DFT results

| Formula | Space group | Functional | Remark | Result |
|---|---|---|---|---|
| Sr8MnFe7O24 | Pm-3m | r²SCAN+U | - | logarithmic volume derivative of the magnetic moment 0.34; inverse volume compressibility 163 GPa |
| Ni-Pt-Zn compound Ni14PtZn | Amm2 | DFT (r2SCAN) | - | average atomic basin volume of nickel from Bader analysis 10.7 Å³; average atomic basin volume of platinum from Bader analysis 16.3 Å³; average atomic basin volume of zinc from Bader analysis 10.0 Å³ |
| cesium magnesium scandium telluride (CsMgScTe3) | Cmcm | r²SCAN+rVV10 | - | average atomic basin volume of cesium from Bader analysis 39.3 Å³; average atomic basin volume of magnesium from Bader analysis 6.8 Å³; average atomic basin volume of scandium from Bader analysis 12.3 Å³; average atomic basin volume of tellurium from Bader analysis 50.4 Å³ |
| Ag3TiSe4 | P-43m | r²SCAN+rVV10 | - | average atomic basin volume of silver from Bader analysis 23.7 Å³; average atomic basin volume of titanium from Bader analysis 10.6 Å³; average atomic basin volume of selenium from Bader analysis 36.0 Å³ |
| CaPdAs | P63/mmc | DFT (r2SCAN) | - | absorptive part of the interband relative permittivity at 3 eV 8.1; absorptive part of the interband relative permittivity at 5 eV 6.5 |
| Gd2(C3H2O6)3·6H2O | R32 | r²SCAN+rVV10 | - | E_f -1.4 eV atom⁻¹ |
| Ta2PtAl | Immm | DFT (r2SCAN) | metallic, and in good metals electrons carry most of the heat | bulk/shear modulus ratio 2.37; longitudinal sound velocity 4.61 km s⁻¹; S-wave velocity VS 2.39 km s⁻¹; average sound velocity 2.68 km s⁻¹; T_Debye 316 K; lower limit of lattice thermal conductivity 0.82 W/m·K |
| RbK3(TeO3)2 | P321 | DFT (r2SCAN) | - | average atomic basin volume of rubidium from Bader analysis 26.0 Å³; average atomic basin volume of potassium from Bader analysis 20.7 Å³; average atomic basin volume of tellurium from Bader analysis 25.1 Å³; average atomic basin volume of oxygen from Bader analysis 19.4 Å³ |